Computed values

Calculations on NaSbSe$_{2}$ (No. 166) with r2SCAN yield a ΔE$_{f}$ of -0.72 eV per atom.

With r2SCAN+rVV10, we obtain for Ba$_{2}$PtSn$_{6}$ (No. 164) a ΔE$_{f}$ of -0.62 eV per atom.

With r2SCAN+U+rVV10, we obtain for Ni5O6 (C2/m) a ΔE$_{f}$ of -1.07 eV per atom.

With r2SCAN, we obtain for Hf$_{2}$Ir (No. 227) a ΔE$_{f}$ of -0.77 eV per atom.

Calculations on CaPdIn4 (Cmcm) with r2SCAN yield a ΔE$_{f}$ of -0.53 eV per atom.

With r2SCAN+rVV10, we obtain for Tl2PbS2 (P-3m1) a ΔE$_{f}$ of -0.51 eV per atom.

Calculations on Ca$_{2}$MnSi$_{2}$O$_{7}$ (No. 113) with HSE06 yield a ΔE$_{f}$ of -2.91 eV per atom.

Calculations on Y$_{4}$ThN$_{4}$ (No. 166) with r2SCAN yield a ΔE$_{f}$ of -1.66 eV per atom.

Calculations on ThMnSi2 (Cmcm) with r2SCAN yield a ΔE$_{f}$ of -0.63 eV per atom.

With HSE06, we obtain for Ti$_{3}$O$_{3}$N$_{2}$ (No. 63) a ΔE$_{f}$ of -2.50 eV per atom.

With r2SCAN+rVV10, we obtain for CdInSbTe (No. 31) a ΔE$_{f}$ of -0.34 eV per atom.

Calculations on Zn4OF6 (P42/nmc) with r2SCAN yield a ΔE$_{f}$ of -2.38 eV per atom.

With r2SCAN, we obtain for LaGe$_{2}$ (No. 65) a ΔE$_{f}$ of -0.66 eV per atom.

Calculations on LaAsO3 (P21/c) with r2SCAN+rVV10 yield a ΔE$_{f}$ of -2.63 eV per atom.

Calculations on YAlSe3 (P21/c) with r2SCAN+rVV10 yield a ΔE$_{f}$ of -1.54 eV per atom.

Calculations on Cs$_{3}$(SeH)Se (No. 14) with r2SCAN+rVV10 yield a ΔE$_{f}$ of -1.05 eV per atom.